Computed values

DFT-r2SCAN run on ordered Sr0.75Ca0.25Rh2 in R3m finished: d(log moment)/d(log volume) = 4.21, K = 121 GPa
DFT-r2SCAN run on TiMnAl6 in P4/mmm finished: d(log moment)/d(log volume) = 2.10, K = 109 GPa
r²SCAN+U run on Ba3MnSb2O9 in P-3m1 finished: d(log moment)/d(log volume) = 0.07, K = 137 GPa
DFT-r2SCAN run on CeCrOS2 in C2/m finished: d(log moment)/d(log volume) = 0.29, K = 109 GPa
DFT-r2SCAN run on Mg14VZn in P-6m2 finished: d(log moment)/d(log volume) = 0.26, K = 43.6 GPa
DFT-r2SCAN run on Ba5RhIn in C2/c finished: d(log moment)/d(log volume) = -0.07, K = 13.6 GPa
DFT-r2SCAN run on Mn2Pd3Pt3 in Pmmm finished: d(log moment)/d(log volume) = 0.34, K = 190 GPa
DFT-r2SCAN run on L12 FeNi3 in Pm-3m finished: d(log moment)/d(log volume) = 0.51, K = 210 GPa
DFT-r2SCAN run on Hf2Mn3Ga in R-3m finished: d(log moment)/d(log volume) = 1.28, K = 99.1 GPa
DFT-r2SCAN run on Zr6MnSi2 in P-62m finished: d(log moment)/d(log volume) = 1.87, K = 109 GPa
DFT-r2SCAN run on La2Cu3 in Cmcm finished: d(log moment)/d(log volume) = 1.10, K = 55.1 GPa
DFT-r2SCAN run on CrNi5As in P4/mmm finished: d(log moment)/d(log volume) = 0.65, K = 184 GPa
DFT-r2SCAN run on CaFeBN in P4/nmm finished: d(log moment)/d(log volume) = 1.04, K = 122 GPa
DFT-r2SCAN run on Sr9In4N in I4/m finished: d(log moment)/d(log volume) = 1.43, K = 24.0 GPa
DFT-r2SCAN run on V4MoFe3 in Pmmm finished: d(log moment)/d(log volume) = 2.97, K = 133 GPa
DFT-r2SCAN run on Ta2VSi2 in P4/mbm finished: d(log moment)/d(log volume) = 4.20, K = 212 GPa
DFT-r2SCAN run on La2Co2Al in C2/c finished: d(log moment)/d(log volume) = 4.64, K = 58.7 GPa
DFT-r2SCAN run on KIrO3 in Pn-3 finished: d(log moment)/d(log volume) = 3.22, K = 103 GPa
DFT-r2SCAN run on SmCo2P2 in I4/mmm (remark: 4f moments left out) finished: d(log moment)/d(log volume) = 0.91, K = 139 GPa
DFT-r2SCAN run on Y3CuSi3 in C2/m finished: d(log moment)/d(log volume) = 0.04, K = 95.8 GPa
DFT-r2SCAN run on Cr4GaGeC2 in P-6m2 finished: d(log moment)/d(log volume) = 1.68, K = 124 GPa
DFT-r2SCAN run on FeCuZn2 in P4/mmm finished: d(log moment)/d(log volume) = 0.70, K = 133 GPa
DFT-r2SCAN run on BaCa2Ga in Cmcm finished: d(log moment)/d(log volume) = -0.13, K = 20.2 GPa
DFT-r2SCAN run on Ba2Sr8Ni in P-1 finished: d(log moment)/d(log volume) = -0.06, K = 11.7 GPa
DFT-r2SCAN run on ScZrAg4 in P4/mmm finished: d(log moment)/d(log volume) = 0.68, K = 109 GPa
DFT-r2SCAN run on La15MgIn4 in P4/mmm finished: d(log moment)/d(log volume) = 24.3, K = 33.5 GPa
DFT-r2SCAN run on ScNbSi in P4/nmm finished: d(log moment)/d(log volume) = 0.96, K = 122 GPa
r²SCAN+U+rVV10 run on V3As2O9 in P4bm finished: d(log moment)/d(log volume) = 0.10, K = 29.1 GPa
DFT-r2SCAN run on MnPt5 in C2/m finished: d(log moment)/d(log volume) = 0.43, K = 236 GPa
DFT-r2SCAN run on BaNi3Cu2 in P6/mmm finished: d(log moment)/d(log volume) = 1.91, K = 104 GPa
DFT-r2SCAN run on V2Pd3Pt in Pmm2 finished: d(log moment)/d(log volume) = 2.91, K = 191 GPa
DFT-r2SCAN run on Ni9GaGe2 in P4/mmm finished: d(log moment)/d(log volume) = 1.16, K = 211 GPa